Simulation summary

Crystal, Space group, System, Functional, Remark, 900 K Seebeck coefficient when doped to 1e+18 carriers per cubic centimeter [uV/K], 900 K Seebeck coefficient when doped to 1e+19 carriers per cubic centimeter [uV/K], 900 K Seebeck coefficient when doped to 1e+20 carriers per cubic centimeter [uV/K], 900 K Seebeck coefficient when doped to 1e+21 carriers per cubic centimeter [uV/K]
tetragonal Cu2MoTe4, No. 121, p-type conduction, r2SCAN + SOC, "The undoped crystal's own electrons and holes change the coefficient by 10 μV/K or more up to 10¹⁹ per cm³ at 600 K and up to 10²⁰ at 900 K, and the second set's often at heavier doping and lower temperature too. Those values hang on the gap, and on giving electrons and holes the same relaxation time. r2SCAN usually makes a gap too narrow. HSE06 gives these bands a gap of 0.71 eV", 148, 202, 253, 115